DFT results

Task: estimate the r2SCAN+rVV10 on rev-vdW-DF2 geometries result for an ordered monolayer of the phosphonic acid C6H7O3P (R-PO(OH)2 → RPO3* + H2, R = phenyl) on unmodified TiN (100) surface (2-molecule cell, 4.48 molecules/nm²) (remark: this kind of calculation missed its lab check; such changes were mostly too negative).
Answer: coating-induced work function change 0.69 eV

Q: What does r2SCAN+rVV10 on rev-vdW-DF2 geometries give for an ordered monolayer of the alkyne C8H6 (R-C≡CH → RCC* + ½ H2, R = phenyl) on (111) face of bare copper (2-molecule cell, 5.21 molecules/nm²) (remark: this kind of calculation missed its lab check; such changes were mostly too negative)?
A: The coating-induced work function change is -1.92 eV.

Task: estimate the rev-vdW-DF2 result for an ordered monolayer of the phosphonic acid C10H6F17O3P (R-PO(OH)2 → RPO3H* + H*, R = 1H,1H,2H,2H-perfluorodecyl, H* on a surface anion) on clean anatase TiO2(101) surface (2-molecule cell, 2.07 molecules/nm²) (remark: this kind of calculation missed its lab check; such changes were mostly too negative).
Answer: WF shift vs. uncoated substrate (flat-band vacuum-level step) 0.03 eV

Task: estimate the r2SCAN+rVV10 on rev-vdW-DF2 geometries result for an ordered monolayer of the thiol C8H18S (R-SH → RS* + H*, R = octyl, H* on a surface anion) on pristine m-WO3(001) (2-molecule cell, 3.69 molecules/nm²) (remark: this kind of calculation missed its lab check; such changes were mostly too negative; protons moved, so the layer isn't quite the equation's product).
Answer: WF shift vs. uncoated substrate (flat-band vacuum-level step) -1.86 eV

Task: estimate the r2SCAN+rVV10 on rev-vdW-DF2 geometries result for an ordered monolayer of the amine C18H39N (R-NH2 → RNH2*, R = octadecyl) on bare W(110) (4.72 molecules per nm², 1 per cell) (remark: this kind of calculation missed its lab check; such changes were mostly too negative).
Answer: coating-induced work function change -3.11 eV

Q: What does rev-vdW-DF2 give for an ordered monolayer of the sulfonic acid C6H6O3S (R-SO3H → RSO3* + H*, R = phenyl, H* on a surface anion) on pristine m-HfO2(-111) (1-molecule cell, 2.29 molecules/nm²) (remark: this kind of calculation missed its lab check; such changes were mostly too negative)?
A: The WF shift vs. uncoated substrate (flat-band vacuum-level step) is -0.46 eV.

Q: What does BEEF-vdW on rev-vdW-DF2 geometries give for an ordered monolayer of the carboxylic acid C12H24O3 (R-COOH → RCOO* + ½ H2, R = 11-hydroxyundecyl) on (0001) face of bare ruthenium (2-molecule cell, 4.54 molecules/nm²) (remark: this kind of calculation missed its lab check; such changes were mostly too negative)?
A: The coating-induced work function change is -1.66 eV.

Task: estimate the r2SCAN+rVV10 on rev-vdW-DF2 geometries result for an ordered monolayer of the carboxylic acid C12H22O2 (R-COOH → RCOO* + H*, R = undec-10-enyl, H* on a surface anion) on bare (0001) surface of α-Al2O3 (1-molecule cell, 5.11 molecules/nm²) (remark: this kind of calculation missed its lab check; such changes were mostly too negative).
Answer: WF shift vs. uncoated substrate (flat-band vacuum-level step) 0.05 eV

Task: estimate the r2SCAN+rVV10 on rev-vdW-DF2 geometries result for an ordered monolayer of the phosphonic acid C2H7O3P (R-PO(OH)2 → RPO3H* + H*, R = ethyl, H* on a surface anion) on bare Cu2O(111) (4.84 molecules per nm², 3 per cell) (remark: this kind of calculation missed its lab check; such changes were mostly too negative; a non-stoichiometric surface may be more stable; not every molecule is bonded to the surface; protons moved, so the layer isn't quite the equation's product; includes a rearrangement of the surface).
Answer: WF shift vs. uncoated substrate (flat-band vacuum-level step) -1.14 eV

Task: estimate the optB88-vdW on rev-vdW-DF2 geometries result for an ordered monolayer of the phosphonic acid C10H6F17O3P (R-PO(OH)2 → RPO3H* + ½ H2, R = 1H,1H,2H,2H-perfluorodecyl) on (110) face of bare molybdenum (1-molecule cell, 3.58 molecules/nm²) (remark: this kind of calculation missed its lab check; such changes were mostly too negative; noisy by about 0.05 eV).
Answer: coating-induced work function change -0.28 eV

Q: What does rev-vdW-DF2 give for an ordered monolayer of the thiol C4H10S (R-SH → RS* + H*, R = butyl, H* on a surface anion) on bare rutile SnO2(110) (1-molecule cell, 2.33 molecules/nm²) (remark: this kind of calculation missed its lab check; sensitive to the slab's thickness; such changes were mostly too negative)?
A: The WF shift vs. uncoated substrate (flat-band vacuum-level step) is -1.33 eV.

Task: estimate the optB88-vdW on rev-vdW-DF2 geometries result for an ordered monolayer of the thiol C11H24OS (R-SH → RS* + ½ H2, R = 11-hydroxyundecyl) on (0001) face of bare cobalt (1-molecule cell, 4.76 molecules/nm²) (remark: this kind of calculation missed its lab check; such changes were mostly too negative; noisy by about 0.05 eV).
Answer: coating-induced work function change -2.53 eV

Task: estimate the optB88-vdW on rev-vdW-DF2 geometries result for an ordered monolayer of the phosphonic acid C8H19O3P (R-PO(OH)2 → RPO3H* + ½ H2, R = octyl) on bare Ag(111) (3.47 molecules per nm², 1 per cell) (remark: this kind of calculation missed its lab check; such changes were mostly too negative; noisy by about 0.05 eV).
Answer: coating-induced work function change -0.58 eV

Q: What does optB88-vdW on rev-vdW-DF2 geometries give for an ordered monolayer of the carboxylic acid C5H10O2 (R-COOH → RCOO* + H*, R = butyl, H* on a surface anion) on pristine m-ZrO2(-111) (2-molecule cell, 4.51 molecules/nm²) (remark: this kind of calculation missed its lab check; such changes were mostly too negative)?
A: The WF shift vs. uncoated substrate (flat-band vacuum-level step) is -0.95 eV.

Task: estimate the optB88-vdW on rev-vdW-DF2 geometries result for an ordered monolayer of the silanetriol C4H12O3Si (O-H* + R-Si(OH)3 → O-Si(OH)2R* + H2O, R = butyl) on β-Si3N4(0001) with 6.0 OH and 6.0 NH per nm² (2 molecules per nm², 1 per cell) (remark: this kind of calculation missed its lab check; such changes were mostly too negative; the silanes aren't cross-linked).
Answer: WF shift vs. uncoated substrate (flat-band vacuum-level step) -0.35 eV

Task: estimate the BEEF-vdW on rev-vdW-DF2 geometries result for an ordered monolayer of the thiol C2H6S (R-SH → RS* + ½ H2, R = ethyl) on (110) face of bare tantalum (1-molecule cell, 4.35 molecules/nm²) (remark: this kind of calculation missed its lab check; such changes were mostly too negative).
Answer: coating-induced work function change -2.25 eV

Task: estimate the r2SCAN+rVV10 on rev-vdW-DF2 geometries result for an ordered monolayer of the aminosilane C10H17NSi (O-H* + R-SiMe2(NMe2) → O-SiMe2R* + HNMe2, R = phenyl) on α-cristobalite SiO2(101) with 4.9 single silanols per nm² (2.45 molecules per nm², 2 per cell) (remark: this kind of calculation missed its lab check; such changes were mostly too negative).
Answer: WF shift vs. uncoated substrate (flat-band vacuum-level step) -0.80 eV